Simulation summary

| Crystal | Symmetry | measured | Functional | Remark | Result |
|---|---|---|---|---|---|
| BaSrH₃ | P6̄m2, No. 187 | - | r2SCAN meta-GGA | - | largest atomic magnetic moment 0.14 Bohr magnetons; magnetization 0.12 T; absolute value of the spin polarization at E_F 94 %; magnetic energy difference ΔE = E_other − E_FM (lowest-energy other order) 199 meV per magnetic atom |
| YCd₂ | P6/mmm, No. 191 | - | r2SCAN meta-GGA | the magnetic order is undecided | largest atomic magnetic moment 0.12 Bohr magnetons; magnetization 0.03 T; absolute value of the spin polarization at E_F 25 %; magnetic energy difference ΔE = E_other − E_FM (lowest-energy other order) 3 meV per magnetic atom |
| Li₃CoN₂ | Immm, No. 71 | - | r2SCAN meta-GGA | - | largest atomic magnetic moment 1.47 Bohr magnetons; magnetization 0.00 T; magnetic energy difference ΔE = E_other − E_FM (lowest-energy other order) -51.8 meV per magnetic atom |
| Ruddlesden–Popper K₂NiF₄ | - | ordered moment 2 μB (K2NiF4 type, for Ni) | r²SCAN+U | - | largest atomic magnetic moment 1.73 Bohr magnetons; magnetization 0.00 T; magnetic energy difference ΔE = E_other − E_FM (lowest-energy other order) -51 meV per magnetic atom |
| MnFeSi | P3̄m1, No. 164 | - | r2SCAN meta-GGA | - | largest atomic magnetic moment 3.26 Bohr magnetons; magnetization 0.40 T; absolute value of the spin polarization at E_F 31 %; magnetic energy difference ΔE = E_other − E_FM (lowest-energy other order) -48 meV per magnetic atom |
| YSe | P6̄m2, No. 187 | - | r2SCAN meta-GGA | - | largest atomic magnetic moment 0.32 Bohr magnetons; magnetization 0.21 T; absolute value of the spin polarization at E_F 20 %; magnetic energy difference ΔE = E_other − E_FM (lowest-energy other order) 26.8 meV per magnetic atom |
| perovskite NaMnF₃ | - | - | r²SCAN+U | - | largest atomic magnetic moment 4.25 Bohr magnetons; magnetization 0.00 T; magnetic energy difference ΔE = E_other − E_FM (lowest-energy other order) -22 meV per magnetic atom |
| LaCl | R3̄m, No. 166 | - | r²SCAN+rVV10 | the magnetic order is undecided | largest atomic magnetic moment 0.27 Bohr magnetons; magnetization 0.16 T; absolute value of the spin polarization at E_F 63 %; magnetic energy difference ΔE = E_other − E_FM (lowest-energy other order) 0.0 meV per magnetic atom |
| Mo₂AlSi₂ | I4/mmm, No. 139 | - | r2SCAN meta-GGA | - | largest atomic magnetic moment 0.48 Bohr magnetons; magnetization 0.23 T; absolute value of the spin polarization at E_F 6 %; magnetic energy difference ΔE = E_other − E_FM (lowest-energy other order) 7.2 meV per magnetic atom |
| Li3MnBr5 | P1 | - | r²SCAN+U | the magnetic order is undecided | largest atomic magnetic moment 4.44 Bohr magnetons; magnetization 0.23 T; magnetic energy difference ΔE = E_other − E_FM (lowest-energy other order) 0.0 meV per magnetic atom |
| LiZrTe₂ | R3̄m, No. 166 | - | HSE06 hybrid DFT | - | largest atomic magnetic moment 0.10 Bohr magnetons; magnetization 0.02 T |
| NaSr₄TlN₂ | R3̄m, No. 166 | - | r²SCAN+rVV10 | - | largest atomic magnetic moment 0.24 Bohr magnetons; magnetization 0.00 T; absolute value of the spin polarization at E_F 0.0 %; magnetic energy difference ΔE = E_other − E_FM (lowest-energy other order) -41 meV per magnetic atom |
| NiCo₂MnO₆ | R3, No. 146 | - | r²SCAN+U | - | largest atomic magnetic moment 2.66 Bohr magnetons; magnetization 0.00 T; magnetic energy difference ΔE = E_other − E_FM (lowest-energy other order) -11 meV per magnetic atom |
| tetragonal CoSe | P4/nmm, No. 129 | - | r2SCAN meta-GGA | - | largest atomic magnetic moment 1.66 Bohr magnetons; magnetization 0.00 T; absolute value of the spin polarization at E_F 0.0 %; magnetic energy difference ΔE = E_other − E_FM (lowest-energy other order) -73 meV per magnetic atom |
| UV₂O₆ | P3̄1m, No. 162 | - | r²SCAN+U | - | largest atomic magnetic moment 1.39 Bohr magnetons; magnetization 0.45 T; magnetic energy difference ΔE = E_other − E_FM (lowest-energy other order) 5 meV per magnetic atom |
| NbPtSn | F4̄3m, No. 216 | - | GGA-PBE | - | largest atomic magnetic moment 0.61 Bohr magnetons; magnetization 0.17 T; absolute value of the spin polarization at E_F 71 %; magnetic energy difference ΔE = E_other − E_FM (lowest-energy other order) 29 meV per magnetic atom |
| Ba₂ThMn₂Sb₄ | C2/m, No. 12 | - | r2SCAN meta-GGA | - | largest atomic magnetic moment 4.23 Bohr magnetons; magnetization 0.00 T; magnetic energy difference ΔE = E_other − E_FM (lowest-energy other order) -156 meV per magnetic atom |
| Fe₇GaN₈ | F4̄3m, No. 216 | - | r2SCAN meta-GGA | - | largest atomic magnetic moment 3.26 Bohr magnetons; magnetization 0.00 T; magnetic energy difference ΔE = E_other − E_FM (lowest-energy other order) -459 meV per magnetic atom |
| Ca2CuO3 | Immm | ordered moment 0.1 μB (for Cu, approximate value) | rev-vdW-DF2 | - | largest atomic magnetic moment 0.24 Bohr magnetons; magnetization 0.00 T; magnetic energy difference ΔE = E_other − E_FM (lowest-energy other order) -9.7 meV per magnetic atom |
| RbCrSnS4 | Pm | - | r²SCAN+rVV10 | - | largest atomic magnetic moment 2.76 Bohr magnetons; magnetization 0.00 T; magnetic energy difference ΔE = E_other − E_FM (lowest-energy other order) -21 meV per magnetic atom |
| CaTc₂Si₂ | I4/mmm, No. 139 | - | r2SCAN meta-GGA | - | largest atomic magnetic moment 0.74 Bohr magnetons; magnetization 0.00 T; absolute value of the spin polarization at E_F 0.0 %; magnetic energy difference ΔE = E_other − E_FM (lowest-energy other order) -6.8 meV per magnetic atom |
| K3BaMgSi | P-3m1 | - | r2SCAN meta-GGA | the magnetic order is undecided | largest atomic magnetic moment 0.08 Bohr magnetons; magnetization 0.00 T; absolute value of the spin polarization at E_F 0.0 %; magnetic energy difference ΔE = E_other − E_FM (lowest-energy other order) 4 meV per magnetic atom |
| Li₃CrO₄ | Pmn2₁, No. 31 | - | HSE06 hybrid DFT | - | largest atomic magnetic moment 0.77 Bohr magnetons; magnetization 0.14 T; magnetic energy difference ΔE = E_other − E_FM (lowest-energy other order) 3 meV per magnetic atom |
| KSr₃Mg₄Rh₂ | Pm, No. 6 | - | r2SCAN meta-GGA | - | largest atomic magnetic moment 0.07 Bohr magnetons; magnetization 0.01 T; absolute value of the spin polarization at E_F 0.0 % |